{"formula": "a-MoO₃ surface (4.1 OH nm⁻²) representing the native oxide of molybdenum", "case": "tris(acetylacetonato)ruthenium adsorbed, lateral cell area: 1.46 nm²", "xc": "r²SCAN+rVV10", "remark": "an electron probably moves on adsorption; one patch of a glass that a learned potential made; the adsorbed molecule is an ion", "minimum interatomic distance between C of the adsorbed molecule and O of the substrate surface [Å]": 2.74, "Bader charge of the adsorbate [e]": 0.98}